scalar-relativistic ωB97M-V predicts that a two-atom system of uncharged Cd and Re in free space (lowest-lying state found, measured from the free-atom dissociation limit) (remark: not checked against measurements; lacks spin-orbit coupling, which matters here) has an interaction potential at an internuclear distance of 1.1 Å of 171.7 eV, an interaction potential at an internuclear distance of 1.2 Å of 112.2 eV, an interaction potential at an internuclear distance of 1.3 Å of 74.66 eV, an interaction potential at an internuclear distance of 1.4 Å of 50.58 eV, an interaction potential at an internuclear distance of 1.5 Å of 34.78 eV and an interaction potential at an internuclear distance of 1.6 Å of 23.91 eV.

r²SCAN with a full core hole predicts that the O atom (of those within 4 Å) whose 1s level changes most at an O vacancy (charge +2) in In$_2$O$_3$ in the amorphous phase (remark: such values missed their lab check; a learned potential made the glass; some sites aren't minima in HSE06; some sites include a lasting rearrangement of the glass) has a first-moment (centroid) shift ΔE of the O K-edge absorption versus the same atom in the defect-free host, mean for 16 sites of -0.08 eV, a ΔE$_{centroid}$ (O K-edge XAS, same atom with defect minus without, min over 16 sites) of -0.52 eV, an O K-edge absorption centroid shift relative to the same atom without the defect, maximum over 16 sites of 0.34 eV, a 1σ spread in the O K-edge centroid shift across 16 sites of 0.25 eV, a shift of the centroid of the O K-edge absorption (relative to the same atom without the defect, mean over the 9 sites where it's bonded to 3 In) of -0.05 eV and a shift of the centroid of the O K-edge absorption (relative to the same atom without the defect, mean over the 7 sites where it's bonded to 4 In) of -0.13 eV.

scalar-relativistic r²SCAN predicts that a two-atom system of uncharged C and Cd in free space (lowest-energy electronic state found) has a highest occupied one-electron energy level at an internuclear separation of 1 Å of -5.86 eV, a highest occupied one-electron energy level at an internuclear separation of 1.1 Å of -5.85 eV, a highest occupied one-electron energy level at an internuclear separation of 1.2 Å of -5.86 eV, a highest occupied one-electron energy level at an internuclear separation of 1.3 Å of -5.89 eV, a highest occupied one-electron energy level at an internuclear separation of 1.4 Å of -5.90 eV and a highest occupied one-electron energy level at an internuclear separation of 1.5 Å of -5.91 eV.

PBE0-D3(BJ) gives the gas-phase reaction Cu(hfac)(OH2) → Cu(hfac) + H2O (hfac: hexafluoroacetylacetonato) (remark: this method missed its lab check) a bond dissociation enthalpy, ΔH_298 of 80.6 kJ/mol and a ΔS(298 K, 1 bar) for the reaction of 123 J/(mol K).

RPBE ΔSCF on r²SCAN+rVV10 geometries gives a C atom (bonded to 3 H and C) of intact adsorbed acetic acid on (2×2)-O/Ru(0001) (0.25 ML, hcp hollow) (adsorbed at an areal density of 0.99/nm²) (remark: not checked against measurements; the hole is probably overscreened in this small cell) a binding-energy shift ΔE$_B$ of the C 1s level from that of C bound to 3 H and one C in gaseous AcOH after addition of the adsorbate-free surface's work function φ of -0.70 eV.

r2SCAN predicts that TiSi$_2$ (titanium silicide) [Fddd] (C54-type structure, setting with b < a < c, sheared along [01$\bar{1}$] on the (011) plane, remaining stresses relaxed to zero) has a G (small strain) of 141 GPa.

HSE06-D3(BJ)//r²SCAN+rVV10 gives RuO4 adsorbed on a full inhibitor layer of methanesulfonic acid (bound by MeSO3H + OH* → CH3SO3* + H2O; 3.4 per nm²), less one molecule per cell, on a-SiO$_2$ (4.1 OH/nm²) (1.45 nm² surface unit cell) (remark: not checked against measurements; one patch of a glass that a learned potential made; the slab has a lower form) an E$_{ads}$ of the molecule (negative = bound) of -0.63 eV.

HSE06 on r²SCAN geometries predicts that an O atom (bonded to 1 In, 1 Ga and 1 Zn; 2.81 Å from the defect) at an O vacancy (charge 0; the missing O was bonded to 1 In and 2 Ga; nearest metals Ga at 1.6 Å, In at 1.7 Å, Ga at 2.5 Å, Zn at 3.0 Å and Ga at 3.5 Å) in amorphous InGaZnO4 of low density (5.53 g/cm³) (remark: such values missed their lab check; a learned potential made the glass) has a ¹⁷O QCC (C_Q) of -4.49 MHz.